Simulation summary

intermetallic La<sub>3</sub>Al<sub>11</sub> [Immm, no. 71] by r²SCAN → electronic density of states near the Fermi level (within about 0.4 eV) 0.347 states/eV per atom